Q: What does r2SCAN give for Zn on Cu sites at the (211) twin boundary in θ-CuAl2 (substituted for Cu where the boundary is most open, one solute atom per 0.74 nm² of grain boundary) (remark: not checked against measurements)?
A: The E_seg relative to a substitutional site in bulk CuAl2 (negative if bound) is 0.00 eV.